Computed values

Task: estimate the RPBE result for Sc2SeTe2 (space group P-6m2, #187) (+2% biaxial strain in the (0001) plane) (remark: doubtful: so small a gap may close between the k-points).
Answer: calculated E_gap 0.05 eV

Q: What does DFT-PBE give for InScN2 (space group C2/m, #12)?
A: The calculated E_gap is 1.44 eV.